Computed values

1. hexagonal Al₂AuAgO₄ (P6̄m2), under uniaxial strain of +2% in the [0001] direction: PET-OMat-S (machine-learned potential) ΔE vs. the undeformed cell 5.805 meV atom⁻¹, longitudinal stress in uniaxial tension (+) or compression (−) 7.958 GPa